Computed values

HSE06 predicts that TiVRu2N2 in Imm2 has a ΔH_f of -0.59 eV atom⁻¹. HSE06 gives ZrVBi in I4/mmm a volume per atom of 21.8 Å^3/atom.